| Crystal | Space group | Case | Theory | Remark | Result |
|---|---|---|---|---|---|
| ZrPtSb2Br2 | Pm | - | r2SCAN+rVV10 | doubtful: it includes the strain energy of another functional's geometry | formation energy -0.69 eV per atom |
| KAgO | I4/mmm | - | AM05 | - | calculated electronic band gap 1.61 eV |
| ScAl5N6 | #146 | neutral Al vacancy (site 2 of 3), simulation box of 24 atoms | HSE06 | - | calculated largest spacing between adjacent energy levels near the Fermi level 2.435 eV; calculated energy gap between occupied and unoccupied states 0.000 eV; net spin magnetic moment per cell 3 μ_B; max. atomic spin moment m_s 0.556 μ_B |
| La4ZrSi2O12 | #148 | - | PBEsol | - | formation energy -3.34 eV per atom |